Calculated properties

At the GGA-PBE level, a (010)-oriented FeB-type BTi surface (6.1 Å thick film) shows a theoretical band-gap energy of 0.00 eV. Measurements on bulk BTi (Pnma) find a band gap of 0 eV (a metal, no gap).

At the HSE06@PBE level, a (010)-oriented orthorhombic ordered In0.5Al0.5N surface (space group No. 26) (17.4 Å thick film) shows an IP of 5.95 eV.

At the r²SCAN level, alpha-Sn shows a K_0 of 43 GPa. Experiment gives it a bulk modulus of 42.5 GPa (semiconducting form).

At the GGA-PBEsol level, a neutral carbon-site vacancy (V_C) in orthorhombic CNNbW (space group No. 25) (32-atom supercell, elemental reference states) shows a defect formation energy of 2.93 eV.

At the LDA level, a (111)-oriented Al surface (4.7 Å thick film) shows an E_vac − E_F of 4.30 eV. Experiment gives it a work function of 4.23 eV (single crystal, (111) face, photoelectric threshold).

According to GGA-PBEsol, a two-dimensional crystal of HfS5SeSn2 has an E_form of -0.75 eV atom⁻¹.

According to HSE06@PBE, a sheet of BiSbTe3 (space group C2/m) (1 layer) has an IP of 5.26 eV.

At the r²SCAN level, the (101) surface of RbInTe2 (space group I4/mcm) (5.6 Å film) shows an IP of 4.70 eV.

At the SevenNet-0+D3(BJ) (machine-learned potential) level, a sheet of HfSSe (space group P21/m) (2 layers) shows an energy of cleavage of 0.43 J/m2.

According to GFN1-xTB (tight binding), a substitutional antimony impurity at the selenium site (Sb_Se) in hexagonal MoNbS2Se2 (space group No. 187) (1 in every 8 substituted) has a density of electronic states g(E) within roughly 0.4 eV on either side of the Fermi level of 0.583 states/eV per atom.

According to GGA-PBE, a (010)-oriented monoclinic AsB2N surface (space group No. 12) (3.9 Å thick film) has a surface energy σ of 1.13 J/m2.

According to PBE+D3(BJ), a substitutional tin impurity at the antimony site (Sn_Sb) in triclinic ordered InP0.5As0.25Sb0.25 (space group No. 1) (1 in every 4 substituted) (remark: doubtful) has a cell spin magnetic moment of 0.159 Bohr magnetons and a largest single-site spin moment (m_max) of 0.018 Bohr magnetons.